r2SCAN gives CaZnAl2 [Cmcm] an enthalpy of formation of -0.31 eV/atom.